When beta-CdUO₄ is calculated with r2SCAN+SOC (remark: The holes are so heavy that they may hop rather than move in bands, which the calculation assumes), the undoped Seebeck coefficient (900 K) is 526 μV/K.